DFT results

| Compound | Space group | Case | Method | Remark | Result |
|---|---|---|---|---|---|
| Zn4HgCd3Te8 | R3m | Ga on the Zn site (site 2 of 4), substituted fraction x = 1/12 | PBEsol | doubtful: it relaxed to a cell whose proportions differ from the given one's by over 8% | substitution energy 0.9 eV |
| Sn2InSbSe5 | P21 | - | r2SCAN+rVV10 | - | lattice constant a 4.065 Å; lattice constant b 13.28 Å; lattice constant c 9.339 Å |